Relaxed structures from a DFT study of BN (P63mc); wurtzite structure, in tension along [0001]

They can include metastable forms, forms that only their symmetry keeps from distorting, and reference structures, such as a clean host or a free molecule. Many lattices were held, and may come from another functional.

The crystal (BN), relaxed in r2SCAN with its tensile strain held at 1% and its other strains free:
{"group": "P6_3mc", "cell": {"a": 2.543, "c": 4.251}, "sites": [["B", "2b", "1/3", "2/3", 0.001], ["N", "2b", "1/3", "2/3", 0.376]]}

The crystal (BN), relaxed in r2SCAN with its tensile strain held at 2.5% and its other strains free:
{"group": "P6_3mc", "cell": {"a": 2.541, "c": 4.314}, "sites": [["B", "2b", "1/3", "2/3", 0.0006], ["N", "2b", "1/3", "2/3", 0.3764]]}

The crystal (BN), relaxed in r2SCAN with its tensile strain held at 5% and its other strains free:
{"group": "P6_3mc", "cell": {"a": 2.538, "c": 4.419}, "sites": [["B", "2b", "1/3", "2/3", 0.9992], ["N", "2b", "1/3", "2/3", 0.3778]]}

The crystal (BN), relaxed in r2SCAN with its tensile strain held at 7.5% and its other strains free:
{"group": "P6_3mc", "cell": {"a": 2.535, "c": 4.524}, "sites": [["B", "2b", "1/3", "2/3", 0.9966], ["N", "2b", "1/3", "2/3", 0.3804]]}

The crystal (BN), relaxed in r2SCAN with its tensile strain held at 10% and its other strains free:
{"group": "P6_3mc", "cell": {"a": 2.531, "c": 4.63}, "sites": [["B", "2b", "1/3", "2/3", 0.9916], ["N", "2b", "1/3", "2/3", 0.3854]]}

The crystal (BN), relaxed in r2SCAN with its tensile strain held at 12.5% and its other strains free:
{"group": "P6_3mc", "cell": {"a": 2.522, "c": 4.735}, "sites": [["B", "2b", "1/3", "2/3", 0.9743], ["N", "2b", "1/3", "2/3", 0.4027]]}

The crystal (BN), relaxed in r2SCAN with its tensile strain held at 8.75% and its other strains free:
{"group": "P6_3mc", "cell": {"a": 2.533, "c": 4.577}, "sites": [["B", "2b", "1/3", "2/3", 0.9942], ["N", "2b", "1/3", "2/3", 0.3828]]}

The crystal (BN), relaxed in PBEsol with its tensile strain held at 1% and its other strains free:
{"group": "P6_3mc", "cell": {"a": 2.54, "c": 4.246}, "sites": [["B", "2b", "1/3", "2/3", 0.0013], ["N", "2b", "1/3", "2/3", 0.3757]]}

The crystal (BN), relaxed in PBEsol with its tensile strain held at 2.5% and its other strains free:
{"group": "P6_3mc", "cell": {"a": 2.538, "c": 4.309}, "sites": [["B", "2b", "1/3", "2/3", 0.0011], ["N", "2b", "1/3", "2/3", 0.3759]]}

The crystal (BN), relaxed in PBEsol with its tensile strain held at 5% and its other strains free:
{"group": "P6_3mc", "cell": {"a": 2.536, "c": 4.415}, "sites": [["B", "2b", "1/3", "2/3", 0.0002], ["N", "2b", "1/3", "2/3", 0.3768]]}

The crystal (BN), relaxed in PBEsol with its tensile strain held at 7.5% and its other strains free:
{"group": "P6_3mc", "cell": {"a": 2.533, "c": 4.52}, "sites": [["B", "2b", "1/3", "2/3", 0.9983], ["N", "2b", "1/3", "2/3", 0.3787]]}

The crystal (BN), relaxed in PBEsol with its tensile strain held at 12.5% and its other strains free:
{"group": "P6_3mc", "cell": {"a": 2.527, "c": 4.73}, "sites": [["B", "2b", "1/3", "2/3", 0.9867], ["N", "2b", "1/3", "2/3", 0.3903]]}

The crystal (BN), relaxed in PBEsol with its tensile strain held at 8.75% and its other strains free:
{"group": "P6_3mc", "cell": {"a": 2.532, "c": 4.572}, "sites": [["B", "2b", "1/3", "2/3", 0.9965], ["N", "2b", "1/3", "2/3", 0.3805]]}

The crystal (BN), relaxed in PBEsol with its tensile strain held at 11.25% and its other strains free:
{"group": "P6_3mc", "cell": {"a": 2.529, "c": 4.677}, "sites": [["B", "2b", "1/3", "2/3", 0.9918], ["N", "2b", "1/3", "2/3", 0.3852]]}

The crystal (BN), relaxed in PBEsol with its tensile strain held at 10% and its other strains free:
{"group": "P6_3mc", "cell": {"a": 2.531, "c": 4.625}, "sites": [["B", "2b", "1/3", "2/3", 0.9944], ["N", "2b", "1/3", "2/3", 0.3826]]}

The crystal (BN), relaxed in RPBE with its tensile strain held at 1% and its other strains free:
{"group": "P6_3mc", "cell": {"a": 2.566, "c": 4.288}, "sites": [["B", "2b", "1/3", "2/3", 0.001], ["N", "2b", "1/3", "2/3", 0.376]]}

The crystal (BN), relaxed in RPBE with its tensile strain held at 2.5% and its other strains free:
{"group": "P6_3mc", "cell": {"a": 2.565, "c": 4.351}, "sites": [["B", "2b", "1/3", "2/3", 0.0007], ["N", "2b", "1/3", "2/3", 0.3763]]}

The crystal (BN), relaxed in RPBE with its tensile strain held at 5% and its other strains free:
{"group": "P6_3mc", "cell": {"a": 2.562, "c": 4.458}, "sites": [["B", "2b", "1/3", "2/3", 0.9994], ["N", "2b", "1/3", "2/3", 0.3776]]}

The crystal (BN), relaxed in RPBE with its tensile strain held at 7.5% and its other strains free:
{"group": "P6_3mc", "cell": {"a": 2.559, "c": 4.564}, "sites": [["B", "2b", "1/3", "2/3", 0.997], ["N", "2b", "1/3", "2/3", 0.38]]}

The crystal (BN), relaxed in RPBE with its tensile strain held at 10% and its other strains free:
{"group": "P6_3mc", "cell": {"a": 2.555, "c": 4.67}, "sites": [["B", "2b", "1/3", "2/3", 0.9923], ["N", "2b", "1/3", "2/3", 0.3847]]}

The crystal (BN), relaxed in RPBE with its tensile strain held at 12.5% and its other strains free:
{"group": "P6_3mc", "cell": {"a": 2.547, "c": 4.776}, "sites": [["B", "2b", "1/3", "2/3", 0.9767], ["N", "2b", "1/3", "2/3", 0.4003]]}

The crystal (BN), relaxed in RPBE with its tensile strain held at 8.75% and its other strains free:
{"group": "P6_3mc", "cell": {"a": 2.557, "c": 4.617}, "sites": [["B", "2b", "1/3", "2/3", 0.9947], ["N", "2b", "1/3", "2/3", 0.3823]]}
